Sc4RuIn3 (P4/mmm, tetragonal) was studied in r2SCAN, where its number of 5p electrons per indium atom in filled states equals 2.4 and its centroid of the occupied In 5p PDOS (EF = 0) equals -2.62 eV. Bi2AuNpO8 (P-1) was studied in r2SCAN, where its calculated lowest direct energy gap with spin–orbit effects equals 0.78 eV.